C-type scandium oxide, platinum interstitial
functional: DD-RSH-CAM
remark: a lower state may be missing; the guest may have taken a host atom's site; spin-orbit coupling matters here, and is left out; less sure for a partly filled d or f shell; the host's gap may be too wide; this method missed its lab check
(0/-2) CTL above the VBM: 5.48 eV
(0/-2) CTL below the CBM: 1.80 eV

As2Se3 in C2/m, Li on As's site, on the 4i site with 6 Se neighbours at a mean 2.68 Å, with the pure elements as reservoirs
functional: HSE
remark: not checked against measurements
defect formation energy with E_F halfway between the VBM and CBM: -1.71 eV
equilibrium charge state for a mid-gap Fermi level: -2 e
formation energy (charge 0, Fermi level at VBM): -1.12 eV
formation energy (charge -2, Fermi level at VBM): -0.69 eV

H transfer to the surface (Si3H8* → SiH3SiH2SiH2* + H*) on the Si-terminated Mo3Si(110) slab with a preadsorbed Br layer of 7.4 atoms nm⁻², 1.35 nm² cell
functional: r2SCAN+rVV10//rev-vdW-DF2
remark: the same calculation in rev-vdW-DF2 missed its lab check on clean surfaces' barriers; it may split as it lands; the layer rearranges into a higher form than its reference, and a lower one may exist; only an estimate, as no saddle converged
reaction barrier measured from the adsorbed reactant: 1.10 eV

CH2CH(ads) → CH2(ads) + CH(ads) on Al/Cu-terminated θ CuAl2(101)
functional: rev-vdW-DF2
remark: the barrier may be too low, as DFT didn't follow the whole path
length of the breaking C-C bond at the TS: 2.31 angstrom
magnitude of the imaginary vibrational wavenumber at the saddle point, slab kept rigid: 144 cm-1
q_Bader(ads) at the TS: -2.10 e
E_ZPE(TS) − E_ZPE(IS): -0.11 eV

alpha-gallium nitride, magnesium-on-gallium substitution next to a lithium interstitial, charge 0, atom: Mg with 4 N at 1.96 to 2.11 Å and 1 Li at 2.30 Å, part of the defect
functional: PBEsol ΔSCF on r2SCAN geometries
remark: such values missed their lab check, which had only other elements; the frozen core may make Mg's shifts 10 to 20% too large
Mg 2p core-level shift with respect to Mg_Ga in the -1 charge state: 0.63 eV

oxygen vacancy near the a-HfO2/a-In2O3 interface, 3.2 Å into the amorphous HfO2 from interface 1, at a site bonded to 3 Hf, Fermi level at the VBM of amorphous In2O3, against O2 molecules
functional: r²SCAN
remark: one site in one model; the defect moves or rebonds away from this site; a nearby site is lower; a lower state of another sort isn't counted; a lower structure may be missing; not checked against measurements
E^f (q = +2): 0.51 eV

clean Si(001)-2×1, band of the rock of NH2 bonded to Ge (one mode per cell) at the reacting site after the step NH3(g) → NH2* + H* (at neighbouring atoms of two dimers in one row (bare Ge and bare Ge)), 2.4 nm² cell
functional: rev-vdW-DF2
remark: not checked against measurements; the product may have lower forms
IR band intensity per simulation cell (electric field along the surface normal): 0.7 km/mol

amorphous Ga-Zn oxide (Ga:Zn = 1:2), Zn atom (neighbours O at 2.00, 2.00, 2.02, 2.13 and 2.23 Å; nearest metal Ga at 2.99 Å; 4.88 Å from the defect) at an O vacancy holding one H (charge 0; as H on metal; the missing O was bonded to 1 Ga and 2 Zn; nearest metals Zn at 1.7 Å, Ga at 1.9 Å, Zn at 2.3 Å, Zn at 3.2 Å and Zn at 3.4 Å)
functional: LAK on r2SCAN geometries
remark: not checked against measurements; a learned potential made the glass; it may ionize in a larger cell; the isotropic part lacks core polarization; this form is never the stable one in HSE06
A_iso(⁶⁷Zn): 16.1 MHz
principal ⁶⁷Zn hyperfine coupling constant of smallest magnitude: 15.2 MHz
⁶⁷Zn hyperfine coupling A_yy (intermediate-magnitude principal value): 15.5 MHz
⁶⁷Zn hyperfine coupling A_zz (largest-magnitude principal value): 17.7 MHz

Ba-doped tetragonal (P42/nmc) ZrO2 with Ba on 6.25% of cation sites and compensating vacancies on 3.12% of O sites, clamped to the polar phase's (001) plane at 0% biaxial strain, in its own lowest orientation, one quasi-random Zr30Ba2O62 cell
functional: GGA-PBEsol
remark: the same calculation in r2SCAN+rVV10 missed its lab check; the tetragonal cell is distorted, and is tetragonal only on average
relative energy (polar Pca2_1 film = 0): 25.5 meV per formula unit

cubic rhodium in Fm-3m, #225, substitutional Ge (Rh site) at the 1/2⟨110⟩ dislocation of edge character, Burgers vector 1/2⟨110⟩, line along ⟨112⟩, glide plane (111), one defect per 9.3 Å of line
functional: GGA-PBEsol
bulk value of the shortest Ge bond length: 2.67 angstrom
Löwdin atomic charge on Ge (bulk): -0.37 e

a-Ga-Zn-O (cation ratio Ga:Zn = 2:1), Ga atom (bonded to 4 O; 2.80 Å from the defect) at interstitial H (charge +1; as a hydroxyl; nearest metals Zn at 2.4 Å, Ga at 2.5 Å, Ga at 2.8 Å, Ga at 2.8 Å and Ga at 2.9 Å)
functional: r²SCAN
remark: such values missed their lab check; a learned potential made the glass; includes a lasting rearrangement of the glass
⁷¹Ga quadrupole coupling constant (C_Q): 17.5 MHz
asymmetry parameter of the nuclear quadrupole interaction: 0.49

perovskite SrZrO3 with 1 In_Zr and 1 Nb_Zr substitutions in 8 formula units, lowest arrangement found, stress-free, space group P-1, pseudocubic axes a ≤ b ≤ c
functional: r2SCAN+rVV10
remark: this method missed its lab check
soft-mode wavenumber along a: 110 cm-1
frequency of the b-polarised soft phonon: 95 cm-1
polar soft-mode frequency ω_SM along c: 205 cm-1
soft-mode fraction of the ionic dielectric tensor component ε_ion,aa: 0.21
relative contribution of the soft mode to the lattice dielectric constant along b: 0.19
fractional soft-mode contribution to ε_ion along c: 0.18

the aqueous conversion of [Sc(C2H4NO2)2(H2O)3]⁺ (capped octahedral, singlet, ligand bound by 2 amine N and 2 carboxyl O) to [Sc(C2H4NO2)2(H2O)4]⁺ (dodecahedral, singlet, ligand bound by 2 amine N and 2 carboxyl O), balanced by liquid water; ligand, in any protonation state: glycinate
functional: LC-ωPBE-D3(BJ)/SMD//B3LYP-D4 with no outer waters
remark: not checked against measurements
change in standard Gibbs free energy at 25 °C: 15.1 kJ/mol

polar o-phase (Pca21) Hf0.5Zr0.5O2 (101) film with 8 layers of metal ions and vacuum on both sides, polar axis c, Hf and Zr in alternate planes, with 3 NH3 taken up on each face per 37 Å² cell
functional: r2SCAN+rVV10
remark: not checked against measurements; it may have no barrier to the lower form; only metastable
d_7,8 (cation layers numbered from the P+ surface): 1.756 angstrom

Ge4SeS3 in P-1, Bi on Se's site, an ordered alloy
functional: r2SCAN+rVV10
shortest Bi–Ge bond length, q = 0: 2.75 angstrom
off-centre displacement of the Bi atom at charge 0: 0.04 angstrom
shortest Bi–Ge bond length, q = -1: 2.74 angstrom
off-centre displacement of the Bi atom at charge -1: 0.24 angstrom

cyclo[CH(SiCl2)CHCHCHCH]* → (Cp)* + SiCl2* on the Si/Ti-terminated C54-TiSi2(131) surface (axes a < b < c)
functional: harmonic transition-state theory on rev-vdW-DF2
remark: this method missed its lab check on barriers
log10(k_1/s⁻¹), forward step, T = 200 °C: 5.7
log10(k_1/s⁻¹), forward step, T = 300 °C: 7.1
log10(k_1/s⁻¹), forward step, T = 400 °C: 8.1
lg(k_rev/s⁻¹) at 300 °C, site-normalised, unit coverages: -4.2

β-Si3N4(0001) with surface group densities of 6.0 nm⁻² for NH2 and 6.0 nm⁻² for NH, etch step (*N)2(*NH)SiH + HF(g) + H2O(g) → (*N)2(*NH)SiF + H2(g) + H2O(g) (HF replacing H, with H2O as the proton's relay), 1.50 nm² cell
functional: HSE06-D3(BJ)//r2SCAN+rVV10
remark: r2SCAN+rVV10 missed its lab check on barriers; a higher saddle may lie on the way
E(TS) − E(adsorbed reactants): 2.18 eV

rock-salt magnesium oxide, nitrogen-on-oxygen substitution next to a titanium-on-magnesium substitution, charge 0, spin 1/2, about C4v symmetry, nucleus: Ti with 1 N at 1.89 Å and 5 O at 2.13 to 2.20 Å, part of the defect and with the most spin
functional: PBEsol on HSE06 geometries
remark: transition-metal guests' couplings missed their lab check; much of the isotropic part may be the PAW potential's error; the orbital term is left out, and may be large
isotropic hyperfine parameter a for ⁴⁷Ti: 38.7 MHz

ZB indium phosphide, magnesium-on-indium substitution next to a phosphorus-on-indium antisite defect, charge +1, Cs symmetry, local vibrational mode: the 10th highest of 12 found about its light atoms, in a phonon gap
functional: r²SCAN
remark: its lab check passed, but had no case like this; further local modes may be missing
harmonic isotopic frequency shift on replacing ²⁴Mg with ²⁶Mg at the defect's Mg site: -2.2 cm-1

amorphous SiO2 with 4.1 OH per nm², band of the O-H stretch of hydrogen-bonded OH bonded to Si (the higher in wavenumber of 2 such; one mode per cell) at the reacting site after the step O-H* + O-Ru(C5H5)* → (O)2Ru* + CpH (earlier: RuCp2 binds at O-H and loses Cp as CpH), 1.5 nm² cell
functional: r2SCAN+rVV10
remark: not checked against measurements; one small patch, and a learned potential made the glass; the product may have lower forms
IR band intensity per simulation cell (electric field along the surface normal): 2.0 km/mol

a shorted capacitor of tetragonal (P42/nmc) ZrO2 (100) between Ir(110) electrodes, 8 cation planes thick, clamped to the polar phase's lattice, pseudocubic indices, fourfold axis in the plane along the polar phase's long axis, fcc Ir strained to fit the film, abrupt single-domain model
functional: RPBE on r2SCAN+rVV10 geometries
remark: the same calculation in HSE06 missed its lab check
electron barrier height averaged over both interfaces: 1.64 eV
Φ_Bp (mean of top and bottom interfaces): 2.49 eV

reaction of Si(OH)3-OPO(OH)2 (phosphosilicate glass model cluster) with H2F3⁻ in water to break the Si–O bond, 3 further explicit waters, etchant at 1 mol/L, associative path
functional: PBE0-D3(BJ)/SMD//B3LYP-D4
remark: this method missed its lab check; the change with temperature is unreliable
decadic logarithm of the Eyring–Polanyi rate per bond in s⁻¹ at 80 °C with etchant at 1 mol dm⁻³: 6.2

wurtzite aluminum nitride in P6_3mc, #186, carbon-on-nitrogen substitution next to an oxygen-on-nitrogen substitution, charge +1, spin 1/2, about C1 symmetry, nucleus: N with 4 Al at 1.86 to 1.94 Å, 3.08 Å from the atom with the most spin
functional: r2SCAN on HSE06 geometries
quadrupolar coupling constant C_Q for nitrogen-14: 0.41 MHz
integrated spin magnetization in the atom's Voronoi volume: 0.055 electrons

COOH adsorbed on Ru(10-15) precovered with 1.8 acac per nm², 1.69 nm² cell, acac: acetylacetonate
functional: rev-vdW-DF2
total net Bader charge summed over the adsorbate atoms: -0.39 e
ΔΦ_ads: 0.46 eV
harmonic ν_max of the adsorbate: 3519 cm-1